CsSnI2Br perovskite [P4/mmm] | PBEsol | elastic Debye temperature θD 133.4 K